Computed values

crystal  symmetry  functional  remark  result
monoclinic K2U2O7  P2_1/c, #14  r2SCAN + spin-orbit coupling  -  relaxation-time-normalized electrical conductivity of the undoped crystal at 900 K 0.00055 ×10¹⁸ per Ω m s
tetragonal Ta3Ru5B2  P4/mbm, #127  HSE06 + spin-orbit coupling  -  relaxation-time-normalized electrical conductivity of the undoped crystal parallel to the a axis at room temperature 21 ×10¹⁸ per Ω m s; relaxation-time-normalized electrical conductivity of the undoped crystal parallel to the a axis at 600 K 20 ×10¹⁸ per Ω m s; relaxation-time-normalized electrical conductivity of the undoped crystal parallel to the a axis at 900 K 21 ×10¹⁸ per Ω m s; ratio of c-axis electrical conductivity to relaxation time at room temperature without doping 470 ×10¹⁸ per Ω m s; ratio of c-axis electrical conductivity to relaxation time at 600 K without doping 460 ×10¹⁸ per Ω m s; ratio of c-axis electrical conductivity to relaxation time at 900 K without doping 460 ×10¹⁸ per Ω m s
cubic Ni2Sc2O7  Fd-3m, #227  r2SCAN+U + spin-orbit coupling  The undoped crystal's own electrons and holes change the coefficient by 10 μV/K or more up to 10¹⁹ per cm³ at 900 K, and the second set's often at heavier doping and lower temperature too. Those values hang on the gap, and on giving electrons and holes the same relaxation time. HSE06 gives these bands a gap of 1.99 eV  relaxation-time-normalized electrical conductivity of the undoped crystal at 600 K 0.00088 ×10¹⁸ per Ω m s; relaxation-time-normalized electrical conductivity of the undoped crystal at 900 K 0.038 ×10¹⁸ per Ω m s
CuRhS2  R-3m  r2SCAN + spin-orbit coupling  The undoped crystal's own electrons and holes change the coefficient by 10 μV/K or more up to 10¹⁸ per cm³ at 600 K and up to 10¹⁹ at 900 K, and the second set's often at heavier doping and lower temperature too. Those values, of which some even have their sign reversed, hang on the gap, and on giving electrons and holes the same relaxation time. r2SCAN usually makes a gap too narrow. HSE06 gives these bands a gap of 1.65 eV  relaxation-time-normalized electrical conductivity of the undoped crystal parallel to the a axis at 600 K 0.0049 ×10¹⁸ per Ω m s; relaxation-time-normalized electrical conductivity of the undoped crystal parallel to the a axis at 900 K 0.14 ×10¹⁸ per Ω m s; ratio of c-axis electrical conductivity to relaxation time at 600 K without doping 0.0068 ×10¹⁸ per Ω m s; ratio of c-axis electrical conductivity to relaxation time at 900 K without doping 0.20 ×10¹⁸ per Ω m s
orthorhombic BaAl2Si2  Pnma, #62  HSE06 + spin-orbit coupling  -  ratio of c-axis electrical conductivity to relaxation time at room temperature without doping 4.0 ×10¹⁸ per Ω m s; ratio of c-axis electrical conductivity to relaxation time at 600 K without doping 5.9 ×10¹⁸ per Ω m s; ratio of c-axis electrical conductivity to relaxation time at 900 K without doping 8.3 ×10¹⁸ per Ω m s
orthorhombic Cu3VTe2S2  Cmm2, #35  r2SCAN + spin-orbit coupling  The undoped crystal's own electrons and holes change the coefficient by 10 μV/K or more up to 10¹⁸ per cm³ at 600 K and up to 10¹⁹ at 900 K, and the second set's often at heavier doping and lower temperature too. Those values hang on the gap, and on giving electrons and holes the same relaxation time. r2SCAN usually makes a gap too narrow  relaxation-time-normalized electrical conductivity of the undoped crystal parallel to the a axis at 600 K 0.019 ×10¹⁸ per Ω m s; relaxation-time-normalized electrical conductivity of the undoped crystal parallel to the a axis at 900 K 0.29 ×10¹⁸ per Ω m s; intrinsic σ/τ along b at 600 K 0.014 ×10¹⁸ per Ω m s; intrinsic σ/τ along b at 900 K 0.24 ×10¹⁸ per Ω m s; ratio of c-axis electrical conductivity to relaxation time at 600 K without doping 0.010 ×10¹⁸ per Ω m s; ratio of c-axis electrical conductivity to relaxation time at 900 K without doping 0.15 ×10¹⁸ per Ω m s
chalcopyrite CuInTe2  -  r2SCAN + spin-orbit coupling  The undoped crystal's own electrons and holes change the coefficient by 10 μV/K or more up to 10¹⁸ per cm³ at 600 K and up to 10¹⁹ at 900 K, and the second set's often at heavier doping and lower temperature too. Those values, of which some even have their sign reversed, hang on the gap, and on giving electrons and holes the same relaxation time. r2SCAN usually makes a gap too narrow. HSE06 gives these bands a gap of 0.80 eV  relaxation-time-normalized electrical conductivity of the undoped crystal parallel to the a axis at room temperature 0.0030 ×10¹⁸ per Ω m s; relaxation-time-normalized electrical conductivity of the undoped crystal parallel to the a axis at 600 K 0.14 ×10¹⁸ per Ω m s; relaxation-time-normalized electrical conductivity of the undoped crystal parallel to the a axis at 900 K 0.61 ×10¹⁸ per Ω m s; ratio of c-axis electrical conductivity to relaxation time at room temperature without doping 0.0026 ×10¹⁸ per Ω m s; ratio of c-axis electrical conductivity to relaxation time at 600 K without doping 0.12 ×10¹⁸ per Ω m s; ratio of c-axis electrical conductivity to relaxation time at 900 K without doping 0.50 ×10¹⁸ per Ω m s
monoclinic Cu2ZrTeS2  C2/m, #12  HSE06 + spin-orbit coupling  -  electrical conductivity per relaxation time σ/τ of the undoped material in its most conductive direction at room temperature 1.7e-05 ×10¹⁸ per Ω m s; electrical conductivity per relaxation time σ/τ of the undoped material in its most conductive direction at 600 K 0.025 ×10¹⁸ per Ω m s; electrical conductivity per relaxation time σ/τ of the undoped material in its most conductive direction at 900 K 0.36 ×10¹⁸ per Ω m s; second-highest principal conductivity over scattering time at room temperature without doping 3.9e-06 ×10¹⁸ per Ω m s; second-highest principal conductivity over scattering time at 600 K without doping 0.0059 ×10¹⁸ per Ω m s; second-highest principal conductivity over scattering time at 900 K without doping 0.084 ×10¹⁸ per Ω m s